Relaxed structures from a DFT study of Al on Cd's site at the Te core of the 30° Shockley partial in CdTe (F-43m)

They can include metastable forms and reference structures, such as a clean host or a free molecule. Learned potentials proposed many of the starting structures, and made any amorphous part.

The defect in the dipole's cell (AlCd287Te288), relaxed in r2SCAN:
576
Lattice="24.8616 -22.7179 1.0841 23.4425 22.7179 -1.3517 0 0 18.5481" pbc="T T T"
Cd 33.192 11.892 -0.67
Te 30.534 10.9 -0.555
Cd 17.088 11.753 -0.554
Te 17.126 14.614 -0.552
Te 27.891 7.092 -0.457
Cd 22.473 7.983 -0.45
Cd 30.546 8.07 -0.532
Te 22.475 10.83 -0.49
Cd 25.149 11.795 -0.491
Te 25.179 14.636 -0.467
Cd 19.817 15.553 -0.475
Cd 27.852 15.611 -0.51
Cd 27.959 4.259 -0.36
Te 19.886 18.405 -0.393
Te 27.913 18.445 -0.425
Cd 22.58 19.372 -0.375
Te 30.874 -0.512 -0.131
Cd 17.476 0.338 -0.059
Cd 25.522 0.47 -0.138
Cd 33.488 0.51 -0.13
Te 20.366 -4.269 0.134
Cd 31.101 -3.353 0.107
Cd 23.033 -3.31 0.06
Te 36.621 -4.216 0.205
Cd 36.602 -7.1 0.323
Te 17.784 -8.052 0.359
Al 15.065 -3.369 0.36
Cd 12.459 -7.099 0.597
Cd 39.332 -3.39 0.605
Te 9.771 -8.001 0.724
Te 12.562 -4.25 0.65
Cd 7.142 -3.276 0.84
Te 39.592 -0.509 0.906
Te 47.59 -0.499 0.852
Cd 44.941 0.468 0.914
Te 7.235 -0.447 0.956
Cd 4.594 0.505 1.081
Te 4.871 3.335 1.324
Cd 7.588 4.26 1.335
Cd 39.952 4.373 1.321
Te 7.653 7.108 1.439
Te 39.928 7.179 1.406
Cd 37.233 0.755 1.565
Te 13.135 3.131 1.587
Te 37.251 3.513 1.634
Cd 10.371 7.977 1.555
Cd 34.535 8.13 1.623
Te 34.531 10.945 1.64
Cd 13.071 11.782 1.641
Te 15.763 7.015 1.731
Cd 15.783 4.156 1.793
Te 31.899 7.117 1.783
Cd 18.441 7.966 1.819
Te 18.445 10.821 1.77
Te 26.508 10.866 1.825
Cd 21.125 11.771 1.825
Cd 29.176 11.834 1.767
Te 21.16 14.619 1.843
Te 29.193 14.666 1.799
Te 21.261 3.299 1.934
Cd 31.936 4.294 1.866
Te 23.857 7.078 1.874
Cd 26.527 8.03 1.858
Cd 23.841 15.58 1.854
Te 23.906 18.422 1.937
Cd 26.588 19.402 1.902
Cd 13.563 0.292 2.024
Te 29.309 3.292 1.965
Cd 23.931 4.241 1.967
Te 26.871 -0.492 2.19
Te 34.869 -0.507 2.2
Cd 21.527 0.482 2.182
Cd 29.523 0.465 2.172
Te 18.877 -0.472 2.274
Cd 24.4 -18.446 2.44
Te 24.375 -4.258 2.388
Te 32.492 -4.27 2.441
Cd 19.025 -3.281 2.426
Cd 27.049 -3.326 2.376
Te 21.714 -19.42 2.513
Te 24.471 -15.609 2.529
Cd 27.159 -14.659 2.5
Te 27.177 -11.816 2.526
Cd 29.866 -10.887 2.539
Te 29.851 -8.038 2.496
Cd 24.466 -7.093 2.487
Te 16.326 -4.252 2.53
Cd 35.186 -3.377 2.488
Cd 19.175 -14.622 2.625
Te 35.247 -11.875 2.621
Cd 21.829 -10.865 2.572
Te 21.791 -8.033 2.552
Cd 32.542 -7.132 2.55
Te 19.148 -11.799 2.675
Te 37.949 -8.063 2.655
Cd 16.407 -7.118 2.651
Cd 13.771 -10.866 2.845
Cd 40.646 -7.162 2.848
Te 13.75 -8.044 2.918
Te 40.702 -4.295 2.922
Cd 43.416 -3.371 3.012
Cd 11.166 -3.261 3.047
Cd 8.418 -7.077 3.055
Te 8.493 -4.255 3.116
Te 43.594 -0.519 3.222
Cd 40.98 0.51 3.231
Cd 8.553 0.541 3.262
Te 3.27 -0.475 3.393
Te 11.173 -0.473 3.354
Cd 0.619 0.481 3.447
Te 41.184 3.316 3.624
Te 8.952 3.34 3.654
Cd 38.589 8.116 3.737
Cd 11.727 4.148 3.842
Te 11.708 7.017 3.884
Te 35.901 7.216 3.932
Cd 35.856 4.417 3.966
Cd 14.399 7.945 4.045
Te 14.41 10.816 3.971
Cd 33.175 11.862 3.971
Cd 30.54 8.056 4.105
Te 22.483 10.851 4.147
Te 30.517 10.884 4.082
Cd 17.093 11.757 4.085
Cd 25.159 11.805 4.145
Te 17.129 14.617 4.085
Cd 27.856 15.616 4.124
Te 17.22 3.284 4.152
Te 33.285 3.319 4.192
Cd 19.892 4.229 4.248
Te 19.819 7.07 4.153
Te 27.884 7.085 4.178
Cd 22.497 8.009 4.191
Te 25.182 14.644 4.168
Cd 19.819 15.554 4.162
Te 19.887 18.405 4.245
Te 27.926 18.449 4.2
Te 25.3 3.295 4.297
Cd 27.955 4.253 4.275
Cd 22.58 19.371 4.263
Te 14.912 -0.486 4.519
Te 22.87 -0.482 4.508
Te 30.874 -0.51 4.506
Cd 25.525 0.468 4.498
Cd 33.488 0.512 4.507
Cd 17.538 0.488 4.607
Cd 28.407 -18.442 4.733
Te 28.414 -4.264 4.705
Cd 31.098 -3.35 4.744
Cd 23.001 -3.312 4.691
Te 25.711 -19.404 4.754
Cd 20.426 -18.435 4.84
Te 28.489 -15.599 4.817
Cd 31.188 -14.672 4.847
Cd 25.835 -10.874 4.844
Te 25.806 -8.034 4.811
Cd 28.488 -7.108 4.808
Te 20.33 -4.256 4.756
Te 36.621 -4.218 4.842
Te 20.469 -15.604 4.937
Cd 23.152 -14.651 4.853
Te 23.153 -11.815 4.89
Te 31.214 -11.82 4.861
Cd 33.917 -10.923 4.94
Te 33.917 -8.054 4.877
Cd 20.435 -7.084 4.864
Cd 17.796 -10.842 4.99
Te 17.758 -8.014 4.976
Cd 36.601 -7.102 4.958
Cd 15.002 -3.25 4.958
Te 15.123 -11.785 5.152
Cd 39.332 -3.391 5.242
Cd 12.408 -7.11 5.264
Te 12.403 -4.3 5.348
Te 9.732 -8.037 5.368
Cd 7.17 -3.289 5.454
Te 39.593 -0.51 5.543
Te 47.586 -0.5 5.491
Te 7.251 -0.456 5.589
Cd 44.939 0.469 5.552
Cd 4.609 0.501 5.719
Cd 12.501 0.315 5.856
Te 4.887 3.331 5.957
Cd 7.612 4.25 5.989
Cd 39.952 4.376 5.957
Te 39.928 7.182 6.042
Te 7.663 7.1 6.081
Cd 37.233 0.756 6.201
Te 13.039 3.17 6.177
Cd 10.388 7.948 6.224
Te 37.251 3.513 6.271
Cd 34.534 8.124 6.261
Te 34.53 10.937 6.278
Cd 13.068 11.786 6.276
Cd 15.748 4.084 6.445
Te 15.742 6.972 6.375
Te 31.897 7.113 6.42
Te 18.438 10.812 6.409
Cd 29.171 11.827 6.406
Te 29.177 14.656 6.438
Cd 31.934 4.29 6.504
Te 23.864 7.079 6.512
Cd 18.412 7.953 6.462
Cd 26.532 8.028 6.497
Te 26.504 10.863 6.463
Cd 21.118 11.766 6.464
Te 21.158 14.617 6.481
Cd 23.839 15.58 6.491
Cd 26.599 19.397 6.531
Te 21.277 3.303 6.581
Te 29.307 3.289 6.601
Cd 23.943 4.243 6.609
Te 23.912 18.422 6.572
Te 26.869 -0.493 6.829
Te 34.87 -0.507 6.837
Cd 21.53 0.479 6.816
Cd 29.521 0.463 6.811
Te 18.891 -0.475 6.903
Te 24.359 -4.254 7.019
Cd 27.037 -3.327 7.01
Cd 24.396 -18.444 7.078
Cd 27.156 -14.656 7.136
Te 29.849 -8.036 7.132
Cd 24.45 -7.088 7.124
Te 32.49 -4.268 7.077
Cd 35.185 -3.378 7.125
Cd 18.993 -3.298 7.083
Te 21.712 -19.418 7.151
Te 24.469 -15.607 7.166
Te 27.174 -11.813 7.162
Cd 21.819 -10.853 7.208
Cd 29.863 -10.885 7.174
Te 21.773 -8.021 7.187
Cd 32.54 -7.129 7.181
Te 16.353 -4.267 7.244
Cd 19.171 -14.606 7.26
Te 35.252 -11.894 7.265
Te 19.137 -11.783 7.304
Te 37.949 -8.06 7.292
Cd 16.413 -7.077 7.307
Cd 13.768 -10.861 7.484
Cd 40.647 -7.161 7.485
Te 13.757 -8.047 7.556
Te 40.704 -4.294 7.559
Cd 8.4 -7.083 7.698
Cd 43.418 -3.371 7.65
Cd 11.08 -3.22 7.668
Te 8.431 -4.267 7.779
Te 43.594 -0.519 7.861
Cd 8.645 0.432 7.902
Cd 40.981 0.511 7.868
Te 3.273 -0.478 8.025
Cd 0.622 0.479 8.081
Te 11.233 -0.494 8.168
Te 8.933 3.281 8.305
Te 41.184 3.318 8.26
Cd 38.586 8.113 8.374
Cd 11.7 4.04 8.517
Te 11.713 6.948 8.544
Cd 35.854 4.413 8.603
Te 35.9 7.211 8.57
Te 14.406 10.816 8.605
Cd 33.174 11.862 8.605
Cd 14.381 7.946 8.671
Cd 30.541 8.055 8.743
Te 30.516 10.882 8.72
Cd 17.09 11.758 8.721
Te 17.129 14.618 8.722
Te 17.203 3.234 8.791
Te 33.283 3.316 8.83
Te 19.815 7.059 8.784
Te 27.886 7.084 8.817
Cd 22.491 8.002 8.824
Te 22.48 10.845 8.784
Cd 25.154 11.801 8.783
Te 25.175 14.64 8.807
Cd 19.82 15.556 8.8
Cd 27.849 15.611 8.764
Te 27.904 18.444 8.849
Te 25.306 3.296 8.939
Cd 19.857 4.212 8.874
Cd 27.96 4.253 8.914
Te 19.892 18.407 8.881
Cd 22.589 19.372 8.9
Te 14.873 -0.563 8.992
Te 22.869 -0.48 9.149
Te 30.872 -0.513 9.144
Cd 25.523 0.469 9.138
Cd 33.487 0.509 9.144
Cd 17.452 0.389 9.225
Te 28.406 -4.265 9.341
Cd 23.01 -3.31 9.339
Te 25.714 -19.405 9.387
Cd 28.409 -18.445 9.359
Te 28.488 -15.601 9.449
Te 25.8 -8.032 9.445
Cd 28.483 -7.108 9.444
Te 20.343 -4.248 9.413
Cd 31.091 -3.355 9.381
Cd 20.425 -18.427 9.477
Cd 31.184 -14.668 9.475
Cd 23.15 -14.647 9.489
Te 23.148 -11.81 9.523
Te 31.214 -11.817 9.494
Cd 25.832 -10.872 9.48
Te 33.916 -8.043 9.509
Cd 20.424 -7.074 9.508
Te 36.622 -4.216 9.478
Te 20.465 -15.595 9.571
Cd 33.914 -10.908 9.564
Cd 17.796 -10.845 9.634
Te 17.755 -8.022 9.628
Cd 36.604 -7.1 9.596
Cd 15.053 -3.252 9.64
Te 15.121 -11.79 9.789
Cd 12.407 -7.086 9.884
Cd 39.333 -3.39 9.879
Te 9.735 -8.04 10.001
Te 12.409 -4.289 9.956
Cd 7.136 -3.281 10.116
Te 47.593 -0.499 10.129
Te 39.592 -0.509 10.179
Te 7.234 -0.45 10.235
Cd 44.944 0.468 10.188
Cd 4.596 0.502 10.357
Te 4.871 3.333 10.595
Cd 7.589 4.257 10.602
Cd 39.952 4.374 10.595
Te 7.655 7.107 10.71
Te 39.928 7.179 10.679
Cd 37.232 0.755 10.841
Cd 10.37 7.985 10.819
Te 13.121 3.177 10.884
Te 37.251 3.512 10.909
Cd 34.534 8.122 10.899
Te 34.528 10.935 10.914
Cd 13.074 11.785 10.915
Te 15.765 7.039 11.008
Te 18.448 10.833 11.047
Cd 29.171 11.83 11.042
Cd 15.774 4.179 11.051
Cd 31.934 4.288 11.142
Te 23.859 7.078 11.149
Te 31.896 7.111 11.059
Cd 18.445 7.979 11.095
Cd 26.528 8.028 11.133
Te 26.504 10.864 11.1
Cd 21.129 11.777 11.101
Te 21.162 14.625 11.119
Te 29.18 14.66 11.076
Cd 23.844 15.584 11.132
Te 21.267 3.302 11.21
Te 29.307 3.288 11.242
Cd 23.935 4.241 11.244
Te 23.912 18.425 11.215
Cd 26.598 19.401 11.184
Cd 13.606 0.317 11.284
Cd 29.521 0.462 11.449
Te 18.878 -0.485 11.532
Te 26.869 -0.494 11.468
Te 34.869 -0.508 11.474
Cd 21.517 0.48 11.452
Cd 24.401 -18.446 11.712
Te 24.358 -4.255 11.67
Te 32.49 -4.272 11.711
Cd 19.002 -3.304 11.74
Cd 27.035 -3.329 11.652
Te 21.715 -19.418 11.783
Te 24.472 -15.608 11.799
Cd 27.16 -14.659 11.771
Te 27.177 -11.816 11.795
Cd 21.818 -10.854 11.846
Cd 29.866 -10.887 11.81
Te 21.772 -8.023 11.824
Te 29.85 -8.038 11.766
Cd 24.45 -7.089 11.762
Cd 32.541 -7.133 11.821
Cd 35.184 -3.378 11.76
Cd 19.17 -14.605 11.899
Te 35.248 -11.868 11.892
Te 37.951 -8.06 11.93
Te 19.136 -11.782 11.95
Cd 16.411 -7.09 11.956
Te 16.36 -4.275 11.957
Cd 13.766 -10.864 12.117
Cd 40.648 -7.16 12.123
Te 13.752 -8.05 12.18
Te 40.705 -4.293 12.196
Cd 8.404 -7.077 12.322
Cd 43.419 -3.37 12.285
Cd 11.12 -3.277 12.287
Te 8.446 -4.258 12.417
Te 43.595 -0.519 12.495
Cd 8.568 0.541 12.535
Cd 40.981 0.509 12.504
Te 11.184 -0.473 12.591
Te 3.277 -0.475 12.674
Cd 0.625 0.479 12.723
Te 8.944 3.345 12.929
Te 41.185 3.316 12.897
Cd 38.589 8.109 13.01
Cd 11.706 4.194 13.113
Cd 35.855 4.415 13.241
Te 11.7 7.052 13.164
Te 35.9 7.214 13.209
Te 14.411 10.824 13.249
Cd 33.173 11.863 13.238
Cd 14.4 7.953 13.323
Te 17.214 3.289 13.414
Te 19.82 7.07 13.427
Cd 30.538 8.055 13.379
Te 22.484 10.851 13.423
Te 30.515 10.883 13.356
Cd 17.095 11.761 13.363
Cd 25.16 11.806 13.422
Te 17.13 14.621 13.361
Te 25.183 14.645 13.447
Cd 19.821 15.556 13.439
Cd 27.858 15.617 13.403
Te 33.285 3.318 13.468
Cd 19.887 4.228 13.515
Te 27.882 7.083 13.454
Cd 22.497 8.009 13.464
Te 19.888 18.407 13.52
Te 27.927 18.45 13.492
Cd 22.582 19.372 13.539
Te 25.297 3.292 13.576
Cd 27.952 4.251 13.551
Te 14.901 -0.479 13.823
Te 22.864 -0.487 13.782
Te 30.874 -0.511 13.781
Cd 17.526 0.488 13.831
Cd 25.519 0.465 13.774
Cd 33.488 0.51 13.782
Te 25.712 -19.404 14.026
Cd 28.408 -18.443 14.004
Te 28.416 -4.266 13.975
Cd 31.099 -3.352 14.015
Cd 22.995 -3.316 13.986
Cd 20.427 -18.435 14.11
Te 28.491 -15.6 14.088
Cd 23.153 -14.653 14.123
Cd 31.19 -14.672 14.117
Te 31.214 -11.82 14.132
Cd 25.836 -10.876 14.114
Te 33.917 -8.053 14.149
Te 25.806 -8.036 14.078
Cd 20.432 -7.088 14.15
Cd 28.488 -7.11 14.078
Te 20.324 -4.261 14.081
Te 36.621 -4.217 14.114
Te 20.469 -15.604 14.203
Te 23.153 -11.816 14.156
Cd 33.917 -10.922 14.213
Cd 36.602 -7.101 14.232
Cd 14.986 -3.246 14.247
Cd 17.795 -10.842 14.28
Te 17.754 -8.014 14.287
Te 15.122 -11.792 14.422
Cd 12.405 -7.108 14.501
Cd 39.332 -3.391 14.515
Te 9.73 -8.036 14.634
Te 12.389 -4.295 14.608
Cd 7.169 -3.285 14.762
Te 39.593 -0.51 14.816
Te 47.587 -0.5 14.765
Cd 44.94 0.468 14.825
Te 7.268 -0.451 14.873
Cd 4.622 0.501 14.997
Cd 12.446 0.338 15.075
Te 4.883 3.332 15.233
Cd 39.953 4.373 15.232
Cd 7.604 4.255 15.26
Te 39.929 7.178 15.317
Te 13.018 3.182 15.438
Te 7.66 7.104 15.357
Cd 37.234 0.755 15.478
Te 37.251 3.512 15.546
Cd 10.381 7.959 15.508
Cd 34.532 8.125 15.536
Te 34.526 10.939 15.55
Cd 13.067 11.788 15.554
Cd 15.733 4.072 15.699
Te 15.74 6.961 15.651
Te 31.895 7.115 15.695
Cd 18.41 7.944 15.736
Te 18.437 10.805 15.685
Te 26.509 10.865 15.739
Cd 21.117 11.762 15.74
Cd 29.176 11.834 15.681
Te 29.193 14.666 15.715
Cd 31.934 4.291 15.778
Te 23.86 7.074 15.788
Cd 26.528 8.028 15.772
Te 21.158 14.613 15.757
Cd 23.838 15.577 15.768
Cd 26.592 19.399 15.814
Te 21.263 3.289 15.854
Te 29.306 3.29 15.877
Cd 23.931 4.237 15.885
Te 23.908 18.42 15.85
Te 26.869 -0.494 16.103
Te 34.87 -0.507 16.111
Cd 21.522 0.466 16.088
Cd 29.521 0.464 16.085
Te 18.87 -0.49 16.152
Cd 24.398 -18.446 16.349
Te 24.377 -4.261 16.296
Te 32.492 -4.269 16.348
Cd 27.052 -3.327 16.285
Te 21.713 -19.419 16.422
Te 24.47 -15.609 16.436
Cd 27.157 -14.658 16.407
Te 27.176 -11.815 16.432
Cd 29.865 -10.886 16.446
Te 29.851 -8.037 16.403
Cd 24.464 -7.096 16.398
Cd 35.187 -3.378 16.398
Cd 18.982 -3.299 16.4
Cd 19.175 -14.622 16.532
Te 35.249 -11.886 16.544
Cd 21.829 -10.867 16.482
Te 21.788 -8.036 16.458
Cd 32.542 -7.129 16.454
Te 19.147 -11.799 16.579
Te 37.947 -8.058 16.567
Cd 16.405 -7.121 16.621
Te 16.276 -4.268 16.676
Cd 13.768 -10.882 16.752
Te 13.747 -8.062 16.805
Cd 40.646 -7.159 16.76
Te 40.702 -4.293 16.833
Cd 43.415 -3.37 16.923
Cd 11.122 -3.169 16.901
Cd 8.416 -7.071 16.963
Te 8.486 -4.25 17.073
Te 43.594 -0.519 17.134
Cd 40.98 0.509 17.142
Cd 8.659 0.442 17.185
Te 3.274 -0.476 17.299
Te 11.267 -0.456 17.447
Cd 0.622 0.48 17.355
Te 41.185 3.316 17.535
Te 8.927 3.289 17.581
Cd 38.588 8.109 17.648
Cd 11.692 4.043 17.782
Te 11.711 6.946 17.824
Te 35.9 7.214 17.844
Cd 35.855 4.415 17.877
Cd 14.381 7.938 17.946
Te 14.405 10.809 17.88
Te 17.161 3.166 18.061
Te 33.284 3.318 18.104
Cd 19.823 4.168 18.146
Te 19.799 7.021 18.058
Te 25.304 3.297 18.212
Te 14.917 -0.832 18.386
Te 22.865 -0.483 18.422
Cd 28.407 -18.444 18.635
Te 28.417 -4.266 18.615
Te 25.712 -19.404 18.662
Te 28.485 -15.6 18.724
Te 25.811 -8.037 18.719
Cd 28.493 -7.11 18.717
Cd 20.427 -18.436 18.75
Te 20.47 -15.605 18.844
Cd 23.154 -14.656 18.763
Cd 31.18 -14.666 18.752
Te 23.157 -11.819 18.797
Te 31.211 -11.815 18.77
Cd 25.839 -10.878 18.754
Cd 33.911 -10.906 18.845
Te 33.914 -8.042 18.786
Cd 20.454 -7.099 18.782
Cd 17.806 -10.881 18.909
Te 15.122 -11.792 19.063
